Simulation summary

Within PBEsol (partly with r2SCAN force constants) + T-matrix and Boltzmann transport, Ta at the C position (TaC) in 4H-SiC (4H structure, tantalum relaxes away from the quasi-cubic carbon site, net charge +1, 1 × 10^20 defects/cm^3, ignoring scattering by free carriers, mean over all directions) (remark: the same calculation in r2SCAN missed its lab check on dopants that give free carriers; the defect's scattering is probably a little low; from a small supercell, whose images affect the defect strongly) is found to have a decrease in the lattice contribution to the thermal conductivity at 300 K of 78 % and an extra thermal resistivity at T = 300 K of 8.2 m K/kW.
Within HSE06 (partly with r2SCAN force constants) + T-matrix and Boltzmann transport, N at the O position (NO) in alpha-Al2O3 (defect conc. 1E20/cm³, zero charge, 1 unpaired e⁻, directional avg.) (remark: the same calculation in r2SCAN missed its lab check; leaves out scattering by the defect's spin or reorientation) is found to have a decrease in the lattice contribution to the thermal conductivity at 300 K of 2.6 % and an extra thermal resistivity at T = 300 K of 0.73 m K/kW.
Within r2SCAN + T-matrix and Boltzmann transport, substitutional As (AsC) in diamond (C) (+1 charge state, 1 × 10²⁰ defects per cm³, excluding phonon scattering by free carriers) (remark: this method missed its lab check on dopants that give free carriers) is found to have a decrease in the lattice contribution to the thermal conductivity at 300 K of 75 % and an extra thermal resistivity at T = 300 K of 1.3 m K/kW.
Within PBEsol (partly with r2SCAN force constants) + T-matrix and Boltzmann transport, interstitial F in ZnInGaO4 [R3m] (ordered model, charge -1, no free-carrier scattering, 1e20 defects/cm³, averaged over directions) (remark: the same calculation in r2SCAN missed its lab check on dopants that give free carriers; the defect's scattering is probably a little low; the real, disordered material conducts heat much less well; probably a little high, from the phonon mesh) is found to have a decrease in the lattice contribution to the thermal conductivity at 300 K of 14 % and an extra thermal resistivity at T = 300 K of 7.3 m K/kW.